DFT (r2SCAN) run on Ca2La2In2N(001) surface (space group I41/amd) finished: work function = 3.0 eV
DFT (r2SCAN) run on Li3Sr3Ni4N4 (space group Immm) (remark: the magnetic order is undecided) finished: magnetization M = 0.0 μ_B/atom
DFT (r2SCAN) run on MgZn4O5 (space group P3m1) finished: ΔEf = -1.9 eV atom⁻¹
r2SCAN+DMFT at 600 K run on TiTa2O6 (space group P-1) finished: relative resistivity variation (assumed scattering rate 1/τ → 0.1/τ) = 73 %
HSE06+D3 run on CsCOF3 (space group P21/c) finished: calculated band gap Eg = 8.0 eV
hybrid DFT (HSE06) run on KAsTeO6 (space group P312) finished: high-frequency dielectric constant = 2.81, lowest zone-center optical phonon frequency = 103 cm-1, highest Γ-point phonon frequency including LO–TO splitting = 766 cm-1
r2SCAN+rVV10 run on Pd2Au3In3(201) surface (space group Pbam) finished: work function = 4.7 eV
DFT (r2SCAN) run on lithium ruthenate (Li2RuO3) (space group C2/m), (131) face finished: work function = 3.9 eV